HfNb5Pd2 in Immm, under biaxial strain of +2% in the (100) plane / WC / electronic density of states near the Fermi level (within about 0.2 eV) 1.097 states/eV per atom
ordered ScZn2Al0.5Ga1.5 in C222, using the Y2Zn4AlGa3 cell parameters / HSE06 / electronic density of states near the Fermi level (within about 0.2 eV) 0.210 states/eV per atom